{"formula": "La₃RhO₇", "sg": "Cmcm, orthorhombic", "xc": "GGA-PBEsol", "remark": "doubtful", "spin polarization near the Fermi level [%]": -48.10}
{"formula": "Ba₃Ti₂InO₉", "sg": "P3̄m1, trigonal", "xc": "BLYP", "remark": "doubtful: the smearing may have much effect on the result", "spin polarization near the Fermi level [%]": -3.17, "largest atomic spin magnetic moment [μ_B]": 0.029}
{"formula": "Mo₄GaTe₄S₄", "sg": "I4̄m2, tetragonal", "case": "Cl substitutional on S, 1-in-8 replacement", "xc": "r²SCAN", "spin polarization near the Fermi level [%]": -11.51, "net spin magnetisation per cell [μ_B]": 0.997, "largest atomic spin magnetic moment [μ_B]": 0.227}
{"formula": "Co₈Fe₄SiGe₃", "sg": "Pm3̄m, cubic", "xc": "MS-PBEl", "remark": "doubtful", "spin polarization near the Fermi level [%]": -23.12}